Calculated properties

| crystal | symmetry | system | theory | remark | isotropic ²⁹Si hyperfine coupling a [MHz] | axial ²⁹Si hyperfine coupling b (A∥ = a + 2b) [MHz] |
|---|---|---|---|---|---|---|
| 3C-silicon carbide | - | Sc at the Si position (Sc_{Si}), 3C polytype, charge 0, spin 1/2, about C3v symmetry, nucleus: Si with 4 C at 1.88 to 1.89 Å, 3.3 Å from the atom with the most spin, mean of 3 alike | PBEsol on HSE06 geometries | the isotropic part lacks core polarization | 2.67 | -0.19 |
| diamond cubic silicon | Fd3̄m | Ga–Cr defect pair (Ga_{Si}–Crᵢ), charge +1, spin 2, about Cs symmetry, nucleus: Si with 4 Si at 2.33 to 2.41 Å and 1 Cr at 2.54 Å, 2.54 Å from the atom with the most spin | DD-PBE0 on HSE06 geometries | the isotropic part lacks core polarization | 7.95 | -0.81 |
| β-Si3N4 | P63/m | Al on Si's site next to Ti on Si's site, charge 0, spin 1/2, about C1 symmetry, nucleus: Si with 4 N at 1.72 to 1.77 Å, 1.77 Å from the atom with the most spin, the lower in isotropic coupling's size of 2 such | PBEsol on HSE06 geometries | the isotropic part lacks core polarization | 15.2 | 0.23 |